Simulation summary

1. amorphous indium gallium oxide with an atomic In:Ga ratio of 1:5, O atom (bonded to 3 Ga; 2.79 Å from the defect) at an O vacancy (charge +2; the missing O was bonded to 3 Ga; nearest metals Ga at 2.1 Å, Ga at 2.5 Å, Ga at 2.8 Å, Ga at 3.1 Å and Ga at 3.2 Å): LAK on r2SCAN geometries (remark: such values missed their lab check; a learned potential made the glass) ¹⁷O quadrupolar coupling constant C_Q 5.31 MHz
2. C (Fd-3m), O on C's site next to Sn on C's site, charge -2, C1 but nearly Cs symmetry, local vibrational mode: the only one found about its light atoms, mainly a stretch of C-O: RPBE at r2SCAN's lattice harmonic frequency 1625 cm⁻¹